1. quartz-type AlAsO₄, on the lattice of GaAsO4: GGA-PBEsol average nearest-neighbour interatomic distance 1.715 Å, avg. NN distance at the Al site (4 neighbors) 1.763 Å
2. Sb₂SeTe₂, 2D sheet, +1% biaxial strain in its plane: GGA-PBE average nearest-neighbour interatomic distance 3.018 Å, vertical distance between the top and bottom atoms 7.026 Å, distance from antimony to the closest atom in its first coordination shell 3.011 Å, longest Sb–neighbour distance in the first coordination sphere 3.045 Å
3. orthorhombic AlFe₂O₄ in Imma, no. 74, on the lattice of V2AlO4: r²SCAN average nearest-neighbour interatomic distance 1.943 Å, average distance from the Fe site to its first coordination shell 2.024 Å
4. tetragonal NbTa₂K₃O₉ in P4/mmm, no. 123, +6.75% shear strain between [100] and [001]: GGA-PBEsol average nearest-neighbour interatomic distance 2.138 Å, distance from tantalum to the closest atom in its first coordination shell 1.992 Å, longest Ta–neighbour distance in the first coordination sphere 1.996 Å
5. cubic GaRePt₂ in Fm3̄m, no. 225, on the lattice of Pt2MnGa: GGA-PBEsol average nearest-neighbour interatomic distance 2.656 Å, avg. NN distance at the Re site (8 neighbors) 2.656 Å
6. ZrPt3SSe7 in P3m1, on the lattice of TiPt3SSe7: PBE+D3(BJ) average nearest-neighbour interatomic distance 2.529 Å, avg. NN distance at the Zr site (6 neighbors) 2.628 Å
7. orthorhombic Ga₃PAs₂ in Imm2, no. 44, on the lattice of In3PAs2: GGA-PBE average nearest-neighbour interatomic distance 2.607 Å, avg. NN distance at the Ga site (4 neighbors) 2.646 Å
8. WTiO4 in Pmmm, +3% biaxial strain in the (100) plane, other dimensions held: r²SCAN average nearest-neighbour interatomic distance 2.003 Å, distance from tungsten to the closest atom in its first coordination shell 1.992 Å, longest W–neighbour distance in the first coordination sphere 2.070 Å